Calculations on ZnCoOS (space group P3m1) with GGA-PBEsol yield a volume of 15 Å^3/atom.